First-principles data

Task: estimate the r²SCAN+U result for Zn2Fe3RhO8 (R-3m).
Answer: highest magnetic moment on any atom 4.01 Bohr magnetons, volume magnetization μ_0M 0.00 T and energy advantage of parallel spin alignment over the best alternative arrangement -7 meV per magnetic atom

Task: estimate the r2SCAN meta-GGA result for TiZrN2 (R-3m).
Answer: magnetic moment 0.00 μB/atom

Q: What does the free ion's multiplets give for gadolinium metaborate (R3)?
A: The effective magnetic moment of the free f ion at 300 K is 7.9 Bohr magnetons.

Task: estimate the r2SCAN meta-GGA result for Ti7Pd11In2 (P4/mmm).
Answer: volume 15.9 Å3/atom